{"compound": "the reaction CH3CH(CH3)OH* → CH3CH(CH2)OH* + H* on Ru(0001) precovered with 9.8 O per nm²", "system": "1.02 nm² cell", "method": "harmonic transition-state theory on rev-vdW-DF2", "remark": "this method missed its lab check on clean surfaces' barriers; the barrier may be too high, as the path starts above the reactants' lowest state; any barrier to entering the layer is left out; may be too fast, as any rise to the separated fragments isn't counted", "log10 of the reactive sticking coefficient at 300 °C, neglecting site blocking by the layer": -2.3}
{"compound": "elementary step CH3OH* → CH3O* + H* on Cl-covered Mo(110) with 5.3 preadsorbed Cl atoms per nm²", "system": "simulation cell of 1.12 nm² in the surface plane", "method": "harmonic transition-state theory on r2SCAN+rVV10//rev-vdW-DF2", "remark": "the same calculation in rev-vdW-DF2 missed its lab check on clean surfaces' barriers; the layer rearranges into a higher form than its reference, and a lower one may exist; any barrier to entering the layer is left out", "log10 of the reactive sticking coefficient at 300 °C, neglecting site blocking by the layer": -0.4}